First-principles data

[HSE06] Sr2VNbO6 (C2/m), AFM stacking of FM (010) layers (remark: doubtful: it includes the strain energy of another functional's geometry): energy relative to the ferromagnetic start = -81.51 meV per V atom